Simulation summary

When In3Ga2B2As7 (R3m) is calculated with r²SCAN, the theoretical density is 5.409 g/cm^3, the average nearest-neighbor distance ⟨d<sub>NN</sub>⟩ is 2.342 Å, the unit-cell edge length a is 3.975 Å, the c-axis length is 69.34 Å and the average distance from the As site to its first coordination shell is 2.429 Å. We ran LDA+SOC on HfGaS (P4/nmm) and found that its electronic DOS in a window of about ±0.2 eV centered on the Fermi energy is 0.392 states/eV per atom. We ran GGA-PBEsol on TiPt<sub>2</sub>Ni (P4/mmm) (remark: without LO-TO splitting) and found that its ω<sub>max</sub>(Γ) is 220 cm⁻¹. When BaSrPt<sub>2</sub>O<sub>6</sub> (Amm2) is calculated with GGA-PBEsol, the compression modulus is 156 GPa. When Ga<sub>2</sub>BAs<sub>3</sub> (I-4m2) (+1.5% equibiaxial strain in (001)) is calculated with MS-PBEl, the average volume per atom is 20.2 Å3/atom. We ran HSE12s on InAl<sub>3</sub>P<sub>2</sub>Sb<sub>2</sub> (R3m) and found that its calculated E<sub>gap</sub> is 1.16 eV. When K2NaAuF6 (Fm-3m) is calculated with r²SCAN (remark: doubtful: a missing or small moment may come from starting with too little spin, or none), the lowest Γ-point phonon frequency excluding acoustic modes (imaginary reported as negative) is -261.9 cm⁻¹. When CsLi<sub>2</sub>As (R-3m) is calculated with r²SCAN, the ΔE<sub>f</sub> is -0.73 eV per atom. When PbCdSnS<sub>3</sub> (P3m1) is calculated with SevenNet-0 (machine-learned potential), the average volume per atom is 24.4 Å3/atom. When rhombohedral InSe ([1-100] axis strained uniaxially by -1%) is calculated with DD-RSH-CAM, the calculated E<sub>gap</sub> is 1.56 eV. In experiments on unstrained InSe (rhombohedral, R3m), the band gap is 1.32 eV (indirect). When Cu2CdPbS2Se2 (C2) (+3.6% shear strain between [010] and [100]) is calculated with HSE, the E<sub>strain</sub> is 3.098 meV atom⁻¹ and the shear component of the stress tensor is 1.152 GPa. We ran GGA-PBEsol on Mo2WN6 (C222) and found that its isotropic shear modulus μ (Hill approximation) is 20.87 GPa, its VRH-averaged elastic modulus E is 58.57 GPa, its highest Gamma-point phonon wavenumber of the calculated cell is 1150 cm⁻¹, its ΔE<sub>mix</sub> vs. P6422 WN<sub>2</sub> and P6422 MoN<sub>2</sub> is 2.617 meV atom⁻¹, its Hill-averaged Poisson ratio is 0.403 and its polycrystalline longitudinal sound velocity is 5.592 km/s.